First-principles data

We ran TPSS on ordered Ca2Zn0.5Cd0.5N2 (No. 65) (remark: doubtful: it includes the strain energy of another functional's geometry) and found that its energy of mixing from Ca2ZnN2 and Ca2CdN2 in the I4/mmm structure is 6.471 meV/atom.